formula; case; method; remark; ⁷¹Ga QCC (C_Q) [MHz]
a-InGaZnO₄ (cooling rate 3 K/ps); "Ga atom (bonded to 5 O; 3.58 Å from the defect) at an O vacancy holding one H (charge -1; as H on metal; the missing O was bonded to 1 In, 1 Ga and 2 Zn; nearest metals Zn at 1.6 Å, Zn at 1.9 Å, Ga at 2.2 Å, In at 2.6 Å and Ga at 3.0 Å)"; LAK on r2SCAN geometries; "such values missed their lab check; a learned potential made the glass; metals trap two of the electrons, and in HSE06 such forms are almost never as stable as charge +1"; -16.4